Calculated properties

Compound  Symmetry  Case  Functional  Remark  Fermi contact term of the ¹¹⁹Sn hyperfine interaction [MHz]  Anisotropic ¹¹⁹Sn hyperfine coupling constant b (A∥ = a + 2b) [MHz]
rutile SnO2  P42/mnm  In on Sn's site next to N on O's site, charge +3, spin 1/2, about C1 symmetry, nucleus: Sn with 6 O at 2.02 to 2.35 Å, 3.38 Å from the atom with the most spin  DD-PBE0 on HSE06 geometries  the isotropic part lacks core polarization  -36.8  -2.61